First-principles data

DFT-HSE06 gives Ba2Zn2PSbO (Cm, monoclinic) a mean distance from the Sb site to its 3 nearest neighbours of 2.715 Å. SevenNet-0 (machine-learned potential) gives ordered ZnS0.25Se0.25Te0.5 (C2/m, monoclinic) a shear modulus (Hill average) of 21.26 GPa, a Young's modulus (Hill average) of 57.98 GPa, a Poisson's ratio (Hill average) of 0.363, a longitudinal speed of sound in a polycrystal of 4.000 km/s, a transverse speed of sound in a polycrystal of 1.854 km/s and an elastic Debye temperature of 225.1 K. DFT-PBEsol predicts that LiSmPd2P2 (P-3m1, trigonal) (+2.4% uniaxial strain along [1-100]) has a density of states within about 0.2 eV of the Fermi level of 1.692 states/eV per atom, a spin polarisation near the Fermi level of 71.37 %, a largest spin moment on one atom of 5.316 μB, an energy relative to the unstrained cell of 3.024 meV/atom and a uniaxial stress, positive in tension of 2.517 GPa. DFT-r2SCAN gives Pt3AgIn2 (P4/mmm, tetragonal) a density of states within about 0.2 eV of the Fermi level of 0.385 states/eV per atom, a shear modulus (Hill average) of 20.51 GPa, a Young's modulus (Hill average) of 59.03 GPa, an elastic constant C11 of 165.4 GPa, an elastic constant C12 of 163.2 GPa and an elastic constant C13 of 152.8 GPa. DFT-r2SCAN gives Pd6BiAs (R-3m, rhombohedral) (-0.75% uniaxial strain along [0001]) a lattice constant a of 4.554 Å, a lattice constant c of 21.86 Å, a density of 11.70 g/cm³, a mean distance to the nearest neighbour of 2.625 Å, a shortest distance from As to its first shell of neighbours of 2.455 Å and a longest distance from As to its first shell of neighbours of 2.726 Å. DFT-r2SCAN gives ordered Rb0.75K0.25InBiH (R3m, rhombohedral) (remark: doubtful: the gap is so narrow that the bands may be inverted) a hole mass (harmonic mean over directions) of 0.049 m_e. DFT-HSE06 gives layered perovskite K2SrTa2O7 a mean electron mass of 0.44 electron masses. DFT-HSE06 predicts that ordered Si0.5Sn0.5 (P-3m1, trigonal) (+1% uniaxial strain along [11-20]) (remark: doubtful) has a calculated band gap of 0.79 eV. r2SCAN+D3(BJ) predicts that HfSn4S4Se6 (P3m1, trigonal) (+2% biaxial strain in the (0001) plane) has an onset of strong absorption (10 per μm) of 2.049 eV, a reflectance at 589 nm of 32.55 %, a refractive index at 589 nm of 3.568, an extinction coefficient at 589 nm of 0.541, a refractive index at 193 nm of 2.101 and an extinction coefficient at 193 nm of 2.560. rev-vdW-DF2 gives HfTi2PdNi3P4 (Pm, monoclinic) (at 2 GPa) a density of states within about 0.4 eV of the Fermi level of 0.375 states/eV per atom. r2SCAN-L predicts that BaCu2SiSe4 (I222, orthorhombic) (+1.6% uniaxial strain along [100], other dimensions held) has a calculated band gap of 1.00 eV. Experimentally, unstrained BaCu2SiSe4 (trigonal) has a band gap of 2.62 eV (single crystal). r2SCAN+D3(BJ) gives Sn3S3Se2Te (P3m1, trigonal) (+1.6% biaxial strain in the (0001) plane) a volume of 26.0 Å³ per atom.